DFT results

With r2SCAN, we obtain for an As atom occupying a Si lattice site (site 1 of 10) in GeSi5 in Cm, no. 8 (1 in 30) a lattice constant a of 10.75 Å, a unit-cell parameter b of 3.898 Å, a lattice parameter c of 12.66 Å, an average distance from the dopant site to its 4 nearest neighbors of 2.441 Å and a volume change per atom of 0.293 %.

With PBE, we obtain for the (11-20) surface plane of Mo3NbTa in R3m, no. 160 (4.5 Å film) a surface formation energy of 2.65 J m⁻².

With PET-OMat-S (machine-learned potential), we obtain for an As atom occupying a P lattice site (site 1 of 2) in P3Sn4 in R-3m, no. 166 (1 in 12) a substitution energy of -0.01 eV.

With SevenNet-l3i5 (machine-learned potential), we obtain for a neutral Ge vacancy (site 2 of 2) in Ge3O8Si in P2/m, no. 10 (48-atom cell, from the pure elements) a formation energy of 11.24 eV.